Compound, Space group, System, Functional, Result
Hf2TiCN2(010) surface, "Imm2, No. 44", 6.8 Å film, DFT (PBE), mean distance to the nearest neighbour 2.176 Å; distance between the film's outermost nuclei 4.607 Å; shortest distance between two atoms 2.078 Å
CrGaS2Br2, "Pmm2, No. 25", "two-dimensional (2D) nanosheet, 2 layers", rev-vdW-DF2, mean distance to the nearest neighbour 2.453 Å; height between the outermost atoms 13.69 Å; mean spacing of the layers 8.010 Å
L12 VIr3(111) surface, -, 4.4 Å film, DFT (PBEsol), mean distance to the nearest neighbour 2.491 Å; distance between the film's outermost nuclei 2.056 Å; shortest distance between two atoms 2.491 Å
HfZrNbN3, P3m1, "(11-20) surface, 8.0 Å film", DFT (PBE), mean distance to the nearest neighbour 2.131 Å; distance between the film's outermost nuclei 6.548 Å; shortest distance between two atoms 2.023 Å
PdNiGeSi, -, "(010)-cut slab, about 12 Å thick (on the ordered crystal's own axes), with Sn for the outermost Ge", DFT (PBE), mean distance to the nearest neighbour 2.411 Å; height between the outermost atoms 11.34 Å; distance from a replaced site to the nearest atom of the rest of the film 2.638 Å
silver iodide (AgI), "Fm-3m, No. 225", "(110) slab, 8.5 Å film", DFT (PBEsol), mean distance to the nearest neighbour 2.836 Å; distance between the film's outermost nuclei 6.606 Å; shortest distance between two atoms 2.805 Å
Co-Ag compound CoAg, "P-6m2, No. 187", "(11-20) slab, 6.7 Å film", DFT (PBEsol), mean distance to the nearest neighbour 2.438 Å; distance between the film's outermost nuclei 5.682 Å; shortest distance between two atoms 2.196 Å
rock-salt ZrN(001) surface, "Fm-3m, No. 225", 20.5 Å film, DFT (r2SCAN), mean distance to the nearest neighbour 2.255 Å; distance between the film's outermost nuclei 18.43 Å; shortest distance between two atoms 2.145 Å